Simulation summary

Cu₂ZrSc₂Si₃ (Cmcm) was studied in GGA-PBE, where its density equals 5.00 g/cm³, its energy above competing phases equals 50 meV/atom, its cohesive energy equals 5.09 eV/atom and its states at Fermi level equals 0.79 per eV per atom.